DFT results

formula; space group; case; functional; result
Pd3Co3GeSi2; P-6; AFM, alternating (0001) planes; PBE; "cell parameter a 6.103 angstrom; c lattice constant 3.640 angstrom; theoretical density 8.838 g/cm³; average nearest-neighbor distance ⟨dNN⟩ 2.383 angstrom"
Ge3SnZr2O9; Cmmm; P = 12 GPa; r2SCAN; "cell parameter a 5.766 angstrom; lattice parameter b 17.00 angstrom; c lattice constant 3.896 angstrom; theoretical density 5.765 g/cm³; average nearest-neighbor distance ⟨dNN⟩ 2.044 angstrom; avg. NN distance at the Ge site (12 neighbors) 2.787 angstrom"
ordered ZrSe1.5S0.5; Cm; -; PBE+D3(BJ); "cell parameter a 13.54 angstrom; lattice parameter b 3.709 angstrom; c lattice constant 6.412 angstrom; theoretical density 5.287 g/cm³; average nearest-neighbor distance ⟨dNN⟩ 2.614 angstrom; β (conventional cell) 118.3 degrees"
Ru3NiSi4; Pm; -; PBEsol; "cell parameter a 5.630 angstrom; lattice parameter b 2.953 angstrom; c lattice constant 6.237 angstrom; theoretical density 7.595 g/cm³; average nearest-neighbor distance ⟨dNN⟩ 2.382 angstrom; β (conventional cell) 90.04 degrees"